Formula; Symmetry; System; Functional; Remark; Result
non-crystalline In–Ga–Zn oxide with [In]:[Ga]:[Zn] = 2:3:1; -; "O atom (bonded to 3 Ga; 3.74 Å from the defect) at interstitial H (charge -1; as a hydroxyl; nearest metals Ga at 2.6 Å, Ga at 2.6 Å, Ga at 2.8 Å, Ga at 3.4 Å and Zn at 3.4 Å)"; HSE06 on r²SCAN geometries; "such values missed their lab check; a learned potential made the glass; it may ionize in a larger cell; metals trap two of the electrons, and in HSE06 such forms are almost never as stable as charge +1"; nuclear quadrupole coupling constant C_Q of ¹⁷O 5.88 MHz
NbH2Cl3 + AlH3 → NbH3Cl2 + AlH2Cl (gas-phase ligand exchange); -; -; CCSD(T)//ωB97X-D3(BJ); not checked against measurements; enthalpy of reaction at 298 K -36.6 kJ/mol
amorphous In-Ga oxide (In:Ga = 3:1); -; "In atom (bonded to 6 O; 3.77 Å from the defect) at an O vacancy with one H 2.3 Å away (charge -1; as H on metal; the missing O was bonded to 3 In; the metals nearest to the vacant site are In at 1.3 Å, In at 2.0 Å, In at 2.5 Å, In at 3.7 Å and In at 3.8 Å)"; LAK on r²SCAN geometries; "such values missed their lab check, which had only other elements; a learned potential made the glass; the structure isn't a minimum in HSE06; it may ionize in a larger cell; metals trap two of the electrons, and in HSE06 such forms are almost never as stable as charge +1"; nuclear quadrupole interaction constant C_Q(¹¹⁵In) -252 MHz
non-crystalline In–Ga–Zn oxide with [In]:[Ga]:[Zn] = 3:2:1; -; "O atom (bonded to 2 In, 1 Ga and 1 Zn; 3.41 Å from the defect) at interstitial H (charge +1; as a hydroxyl; nearest metals Ga at 2.4 Å, In at 2.6 Å, Ga at 2.7 Å, Ga at 3.1 Å and Ga at 3.2 Å)"; DFT (r2SCAN); "not checked against measurements; a learned potential made the glass; includes a lasting rearrangement of the glass; without the cell's charged background, about 0.2 eV higher per unit of positive charge; with the core hole its sign may differ"; "O 1s binding energy shift in the initial-state approximation, relative to the O mean in the pristine film -0.04 eV; O 1s binding energy shift without final-state effects, relative to the same atom in the absence of the defect -0.03 eV"
ruthenium; P63/mmc; B-H interstitial pair, 96-site cell, pair separation 4.26 Å, no common host neighbours, B with 6 and H with 6 Ru neighbours; PBEsol on rescaled r²SCAN geometries; not checked against measurements; binding energy (positive for attraction) 0.020 eV
Ti3SiC2; P63/mmc; Rh migration by the interstitial mechanism; PBEsol on r²SCAN geometries; not checked against measurements; "barrier to migration parallel to the (001) plane 0.39 eV; upper bound on the 3D migration barrier 8.44 eV; solution energy at the highest saddle point, relative to bulk Rh 0.62 eV"
bare (111)-oriented palladium surface; -; "C atom (in C5O5W; bonded to O and W; one of 2 alike) of reacted W(CO)6 (split into C5O5W (on Pd) and CO (on Pd)), surface coverage 0.95 nm⁻²"; RPBE ΔSCF on r²SCAN+rVV10 geometries; "its lab check passed, but had no case like this; other products may be lower"; EB(C 1s) (EF = 0, calibrated to one experimental line) 285.47 eV
HfO2(-111) (monoclinic, clean surface); -; "surface Hf atom (bonded to 5 O, and to C of the adsorbate; 1.0 Å below the adsorbate-free surface's top heavy atom) beside reacted CF2 (split into CF (on Hf and O) and F (on Hf)), surface coverage 0.76 nm⁻²"; PBEsol ΔSCF on r²SCAN+rVV10 geometries; "its lab check passed, but had no case like this; other products may be lower; less sure for a transition metal in a compound"; Hf 4f7/2 binding energy shift relative to the substrate peak -0.07 eV
c-silicon; -; B–Se defect pair (B_Si–Se_Si), charge 0, spin 1/2, about Cs symmetry, nucleus: Se with 1 B at 2.38 Å and 3 Si at 2.51 to 2.54 Å, part of the defect, 2.53 Å from the atom with the most spin; DD-PBE0 on HSE06 geometries; probably depends on the cell's size; local spin population from Voronoi analysis 0.028 electrons
gaseous Ta(SiCl3)Cl4; -; name: tetrachloro(trichlorosilyl)tantalum; G0W0@ωB97X-D3(BJ)//ωB97X-D3(BJ); not checked against measurements; "ionisation energy of occupied level 7, counted from the highest, degenerate levels grouped 13.4 eV; ionisation energy of occupied level 8, counted from the highest, degenerate levels grouped 13.9 eV; ionisation energy of occupied level 9, counted from the highest, degenerate levels grouped 13.9 eV; ionisation energy of occupied level 10, counted from the highest, degenerate levels grouped 14.4 eV; ionisation energy of occupied level 11, counted from the highest, degenerate levels grouped 14.8 eV; ionisation energy of occupied level 12, counted from the highest, degenerate levels grouped 14.9 eV"
CH3OH* decomposition to CH3O* and H* on the (211) face of iridium carrying 1.6 acetylacetonate groups per square nanometer; -; 1.82 nm² cell, acac: acetylacetonate; r²SCAN+rVV10//rev-vdW-DF2; "the same calculation in rev-vdW-DF2 missed its lab check on clean surfaces' barriers; the layer has a lower arrangement that the search missed; the barrier may be too high, as the path starts above the reactants' lowest state; the search may have missed a lower arrangement of the layer"; "Ea from the adsorbed reactant 0.99 eV; Ea,rev (from separately adsorbed products) 1.55 eV"
initially bare TiN(100), after 11.2 exchanges per nm² of N for 2 O; -; one impact of a neutral 25 eV Ar atom, incident along the normal, aimed at a point 0.1 Å from the highest Ti atom, on a line that passes 0.10 Å from Ti at the top and 1.69 Å from O 0.4 Å above the top, slab at 0 K, at the moment of the greatest force on the projectile; PBEsol on r²SCAN geometries; "not checked against measurements; one trajectory, not a mean"; E_pot − E_pot(slab at rest, projectile at ∞) 15.01 eV
amorphous ternary oxide containing indium and gallium in a mole ratio of 2 to 1; -; "O atom (bonded to 3 In and 1 Ga; to 2 In and 1 Ga without the defect; 3.33 Å from the defect) at an O vacancy holding one H (charge -1; as H on metal; the missing O was bonded to 3 In and 1 Ga; nearest metals In at 1.9 Å, Ga at 2.1 Å, In at 2.1 Å, In at 2.6 Å and In at 3.3 Å)"; DFT (r2SCAN); "not checked against measurements; a learned potential made the glass; the structure isn't a minimum in HSE06; it may ionize in a larger cell; metals trap two of the electrons, and in HSE06 such forms are almost never as stable as charge +1; without the cell's charged background, about 0.2 eV higher per unit of positive charge; with the core hole its sign may differ"; "O 1s binding energy shift in the initial-state approximation, relative to the O mean in the pristine film 0.56 eV; O 1s binding energy shift without final-state effects, relative to the same atom in the absence of the defect -0.11 eV"
Si0.5Ge0.5(100) in which the dimer Si carries OH and the dimer Ge carries H, alternating sides along the row; -; "band of the bend of OH bonded to Si (mixed with the Si-O stretch of OH bonded to Si; motion of the slab's own bonds; 2 modes per cell) at the reacting site after the step O-H* + MoO2Cl2 → O-MoO2Cl* + HCl, cell area 1.2 nm²"; r²SCAN+rVV10; "one random arrangement of the alloy; the product may have lower forms"; "lowest harmonic frequency in the band 937 cm-1; harmonic wave number of the uppermost mode in the band 943 cm-1"
the aqueous reaction H2O2 + Zn(OH)(SeH)(H2O)2 → H2O + Zn(OH)(OSeH)(H2O)2; -; undissociated molecules at 1 mol/L in pure water, no explicit solvent; ωB97M-V/SMD//B3LYP-D4; checked against only a few measurements; "reaction Gibbs energy ΔrG at 25 °C -152.0 kJ/mol; electronic energy difference ΔEel (products minus reactants) -166.7 kJ/mol"
ordered Hf0.5Zr0.5O2; Pc; Ag-for-Hf substitution, net spin moment: 1 μB for charge -2, 0 μB for charge -3; hybrid DFT (HSE06); such values missed their lab check; FWHM at 0 K of the luminescence from electron capture by a centre of charge -2 0.57 eV
reaction AlH2(dmap)* → AlH2* + dmap* on Al/Cu-terminated η2-CuAl(001) (axes b < c < a); -; dmap: 1-dimethylamino-2-propoxide; harmonic transition-state theory on optB88-vdW//rev-vdW-DF2; the same calculation in rev-vdW-DF2 missed its lab check on barriers; "log10 kf(200 °C) in s⁻¹ -3.5; log10 kf(300 °C) in s⁻¹ -0.4; log10 kf(400 °C) in s⁻¹ 1.8; log10 of the site-normalized backward rate constant in s⁻¹ at unit coverages, 300 °C 3.5; log10 of the reaction probability per gas-surface collision at 300 °C 0.0"
N dangling bond back-bonded to two Si with H added, near the interface of Si3N4 with the polar faces of Al0.25Ga0.75N; -; 3.4 Å inside the a-Si3N4 layer, measured from interface 2 with the N-face (000-1) of Al0.25Ga0.75N; DFT (r2SCAN); "one site in one model; a lower structure may be missing; not checked against measurements"; Eb,H (positive if bound) w.r.t. interstitial H 5.7 Å into amorphous Si3N4 at EF = Al0.25Ga0.75N mid-gap 1.69 eV
O vacancy with added NH near the interface of SiO2 on the polar faces of 4H-SiC (model 3); -; 0.8 Å into the a-SiO2 from interface 1, (0001) Si face of 4H-SiC in contact with SiO2; hybrid DFT (HSE06); "one site in one model; shallow levels aren't counted"; stable charge state q for all Fermi levels in the 4H-SiC gap 0.00 e
niobium phosphide; I41md; (0 0 1) facet, NbAs-type structure, 17.2 Å slab, relaxed in the 1×1 cell, cut between atomic planes 1.91 Å apart, with Nb outermost on one side and P on the other, on the side cut with Nb outermost, for the outermost P atom; DFT (r2SCAN); "r2SCAN probably overstates the clean faces' magnetism; the clean faces are a reconstruction, which may need heat to form"; "vertical shift from the bulk lattice site (positive towards the vacuum) 0.72 Å; displacement parallel to the surface from the ideal bulk site 1.67 Å; net Bader charge -1.12 e; nearest P–Nb separation 2.517 Å"
pristine β-Ga2O3(010); -; Cl atom (bonded to 2 Ga of the surface) of reacted ZrCl4 (split into Cl3Zr (on Ga and O) and Cl (on Ga)), surface coverage 0.73 nm⁻²; PBEsol ΔSCF on r²SCAN+rVV10 geometries; "its lab check passed, but had no case like this; the surface is metastable, as it has a lower form; other products may be lower"; EB(Cl 2p3/2) (adsorbate-free surface E_vac = 0, calibrated to one experimental line) 205.62 eV
aqueous equilibrium [Al(C6H4O2)2(H2O)2]⁻ + C6H4O2²⁻ ⇌ [Al(C6H4O2)3]³⁻ + 2 H2O; -; ligand, in any protonation state: catecholate; r²SCAN-D4/SMD//B3LYP-D4 with 12 explicit outer waters; "the same calculation in ωB97M-V/SMD missed its lab check; the method's mean absolute error on like measurements is 2.9 log units"; log K for binding at 25 °C 9.5
Mo; Im-3m; interstitial I, most stable site, I next to 9 Mo, host Mo displaced off the lattice sites; DFT (r2SCAN); -; "q_Bader(I) -0.60 e; I Bader volume 18.6 Å3"
pristine CoSi2(111) terminated by a complete Si–Co–Si triple layer; -; "surface Si atom (bonded to 3 Co and 3 Si, and to C of the adsorbate; 0.1 Å below the adsorbate-free surface's top heavy atom) beside intact adsorbed NiCp2, surface coverage 0.91 nm⁻²"; RPBE ΔSCF on r²SCAN+rVV10 geometries; "its lab check passed, but had no case like this; partly dissociated, with a bond stretched by over 18%"; "EB(Si 2p3/2) (EF = 0, calibrated to one experimental line) 99.36 eV; Si 2p3/2 binding energy shift relative to the substrate peak -0.14 eV"